formula  symmetry  theory  remark  E_mix (ref. CaS and CaO, both Fm3̄m) [meV per atom]
cubic Ca4 O3 S1  Pm3̄m, no. 221  r²SCAN+D3(BJ)  doubtful: it includes the strain energy of another functional's geometry  269.5